Simulation summary

Ta0.6Y0.4O2.1/GaN interface
functional: dielectric-dependent PBE0
remark: a learned potential made the glass
calculated band gap of the dielectric: 5.758 eV

Fd-3m MgAl2O4(110) on Pm-3m FeCo(110)
functional: r2SCAN+rVV10
remark: this method missed its lab check
bulk static εr of the film material along the surface normal: 7.88
electronic contribution to the film material's bulk dielectric constant along the normal: 2.94

substitutional N at the Al(001)/Si(001) interface, on the Si site, 1.69×10¹⁴ per cm²
functional: HSE
remark: another sort of site lies lower; a lone dopant may differ; an idealized interface; the same calculation in r2SCAN failed its lab check
ΔΦBn (doped − undoped): -0.27 eV

cubic CdS(110) covered by tetragonal CdSnAs2(110)
functional: r2SCAN+rVV10 with HSE06 band edges
remark: not checked against measurements
valence band offset of CdSnAs2 with respect to CdS: 1.40 eV
conduction band offset of CdSnAs2 with respect to CdS: -0.52 eV

P21/m HfSe3(001) on I-42m NiSi3P4(102)
functional: r2SCAN+rVV10
work of separation W_sep: 0.16 J/m2
shortest film–substrate distance: 2.55 Å
interface dipole potential: -0.30 eV

R-3m CuCrO2(11-20) on P63mc BeO(10-10)
functional: r2SCAN+rVV10 with HSE06 band edges
valence band offset of CuCrO2 with respect to BeO: 2.97 eV
conduction band offset of CuCrO2 with respect to BeO: -3.36 eV

I-42d ZnSnAs2(100) on R-3m CuGaO2(01-12)
functional: r2SCAN+rVV10
work of separation W_sep: 0.75 J/m2
shortest film–substrate distance: 2.03 Å
interface dipole potential: -0.28 eV

Pnma Ru2Si(100) on P63/mmc Co(10-10)
functional: r2SCAN+rVV10
work of separation W_sep: 4.83 J/m2
shortest film–substrate distance: 2.39 Å
work function of Ru2Si minus that of Co: 0.03 eV